Computed values

Calculations on hole carriers in InTa$_3$O$_9$ (P2$_1$/m) with r2SCAN with spin–orbit coupling yield a Seebeck coefficient at 900 K and a carrier concentration of 1e+18 cm⁻³ of 846 μV/K, a Seebeck coefficient at 900 K and a carrier concentration of 1e+19 cm⁻³ of 648 μV/K, a Seebeck coefficient at 900 K and a carrier concentration of 1e+20 cm⁻³ of 449 μV/K and a Seebeck coefficient at 900 K and a carrier concentration of 1e+21 cm⁻³ of 252 μV/K.
Calculations on hole carriers in Nd$_2$O$_2$Se (P$\bar{3}$m1) with r2SCAN with spin–orbit coupling yield a Seebeck coefficient at 900 K and a carrier concentration of 1e+18 cm⁻³ of 654 μV/K, a Seebeck coefficient at 900 K and a carrier concentration of 1e+19 cm⁻³ of 456 μV/K, a Seebeck coefficient at 900 K and a carrier concentration of 1e+20 cm⁻³ of 265 μV/K and a Seebeck coefficient at 900 K and a carrier concentration of 1e+21 cm⁻³ of 112 μV/K.
With r2SCAN with spin–orbit coupling, we obtain for hole carriers in Rb$_2$LiAsO$_4$ (Cmc2$_1$) (remark: The holes are so heavy that they may hop rather than move in bands, which the calculation assumes) a Seebeck coefficient at 900 K and a carrier concentration of 1e+18 cm⁻³ of 836 μV/K, a Seebeck coefficient at 900 K and a carrier concentration of 1e+19 cm⁻³ of 638 μV/K, a Seebeck coefficient at 900 K and a carrier concentration of 1e+20 cm⁻³ of 440 μV/K and a Seebeck coefficient at 900 K and a carrier concentration of 1e+21 cm⁻³ of 241 μV/K.
Calculations on holes in Tm2NiAs2 (P63/mmc) with hybrid DFT (HSE06) yield a Seebeck coefficient at 900 K and a carrier concentration of 1e+18 cm⁻³ of -27 μV/K, a Seebeck coefficient at 900 K and a carrier concentration of 1e+19 cm⁻³ of -27 μV/K, a Seebeck coefficient at 900 K and a carrier concentration of 1e+20 cm⁻³ of -24 μV/K and a Seebeck coefficient at 900 K and a carrier concentration of 1e+21 cm⁻³ of 2 μV/K.